Computed values

Task: estimate the HSE06 ΔSCF on r²SCAN geometries result for an O atom (neighbours Ga at 1.83 Å (which has 4 O), Ga at 1.89 Å (4 O), Zn at 1.93 Å (4 O)) in amorphous gallium zinc oxide with an atomic Ga:Zn ratio of 1:2 (defect-free, quenched sample 3) (remark: not checked against measurements; a learned potential made the glass).
Answer: core-level O 1s binding-energy shift (relative to its element's mean in the defect-free film) -0.09 eV

Task: estimate the LAK ΔSCF on r²SCAN geometries result for an O atom (neighbours Zn at 1.93 Å (which has 4 O), Zn at 1.98 Å (4 O), Zn at 1.99 Å (3 O), Zn at 2.23 Å (4 O); 3.94 Å from the defect) at an O vacancy (charge +2; the missing O was bonded to 4 Zn; nearest metals Zn at 2.0 Å, Zn at 2.2 Å, Zn at 2.6 Å, Zn at 2.9 Å and Zn at 3.3 Å) in amorphous Ga-Zn oxide (Ga:Zn = 1:5) (remark: not checked against measurements; a learned potential made the glass; without the cell's charged background, about 0.2 eV higher per unit of positive charge).
Answer: core-level O 1s binding-energy shift (relative to its element's mean in the defect-free film) 0.38 eV

Task: estimate the HSE06 ΔSCF on r²SCAN geometries result for an O atom (neighbours In at 2.09 Å (which has 5 O), In at 2.11 Å (6 O), In at 2.17 Å (6 O), In at 2.40 Å (7 O); 3.95 Å from the defect) at interstitial H (charge -1; as H on metal; nearest metals In at 1.8 Å, In at 1.9 Å, Zn at 2.2 Å, Zn at 3.5 Å and In at 3.5 Å) in amorphous indium zinc oxide with an atomic In:Zn ratio of 5:1 (remark: not checked against measurements; a learned potential made the glass; usually not the lowest form at this charge; without the cell's charged background, about 0.2 eV higher per unit of positive charge).
Answer: core-level O 1s binding-energy shift (relative to its element's mean in the defect-free film) -0.46 eV

Task: estimate the PBEsol ΔSCF on HSE06 geometries result for an O atom (bonded to 1 H at 0.97 Å, 1 Ga at 1.83 Å and 1 In at 2.23 Å; bonded to the added H; 2.0 Å into the amorphous InGaZnO4 from the interface) at an O vacancy with added H (charge +3; 2.4 Å into the amorphous InGaZnO4 from the interface) in a stack of amorphous SiO2 on amorphous InGaZnO4 (model 2) (remark: atoms' shifts narrowly missed their lab check; one small model of the interface; includes a wider rearrangement of the stack; an unsure alignment; atoms move off their sites; the passivant doesn't stay bonded at the defect).
Answer: core-level O 1s binding-energy shift (relative to the mean line inside the amorphous InGaZnO4 without the defect) 1.74 eV, initial-state part of the O 1s shift (relative to the mean line inside the amorphous InGaZnO4 without the defect) 0.82 eV and final-state (screening) part of the O 1s shift (relative to the mean line inside the amorphous InGaZnO4 without the defect) 0.92 eV

Q: What does LAK ΔSCF on r²SCAN geometries give for an O atom (neighbours Zn at 1.98 Å (which has 4 O), Zn at 2.01 Å (4 O), Zn at 2.02 Å (4 O), Zn at 2.14 Å (4 O), Zn at 2.24 Å (4 O); 2.37 Å from the defect) at an O vacancy (charge +2; the missing O was bonded to 4 Zn; nearest metals Zn at 1.7 Å, Zn at 2.4 Å, Zn at 2.7 Å, Zn at 2.9 Å and In at 3.1 Å) in amorphous indium zinc oxide with an atomic In:Zn ratio of 1:5 (remark: not checked against measurements; a learned potential made the glass; includes a lasting rearrangement of the glass; without the cell's charged background, about 0.2 eV higher per unit of positive charge)?
A: The core-level O 1s binding-energy shift (relative to its element's mean in the defect-free film) is 0.51 eV.

Q: What does r²SCAN ΔSCF give for an O atom (neighbours Zn at 2.01 Å (which has 4 O), In at 2.12 Å (5 O), In at 2.15 Å (5 O), In at 2.18 Å (5 O)) in a-InGaZnO (In:Ga:Zn = 3:1:1) (defect-free, quenched sample 6) (remark: not checked against measurements; a learned potential made the glass)?
A: The core-level O 1s binding-energy shift (relative to its element's mean in the defect-free film) is 0.32 eV.

Task: estimate the PBEsol ΔSCF on r²SCAN+rVV10 geometries result for an O atom (bonded to 3 Al of the surface) of reacted NO (split into N (on Al) and O (on Al)) on uncovered (111) face of aluminum (coverage 0.91 per nm²) (remark: not checked against measurements; other products may be lower).
Answer: core-level O 1s binding-energy shift (relative to O bonded to 2 H in gaseous H2O, after adding the adsorbate-free surface's work function) -4.71 eV

Q: What does RPBE ΔSCF on r²SCAN+rVV10 geometries give for an O atom (bonded to C, and to W of the surface) of intact adsorbed RuCpEt(CO)2 on uncovered (110) face of tungsten (coverage 0.88 per nm²) (remark: not checked against measurements)?
A: The core-level O 1s binding-energy shift (relative to O bonded to C in gaseous RuCpEt(CO)2, after adding the adsorbate-free surface's work function) is -3.02 eV.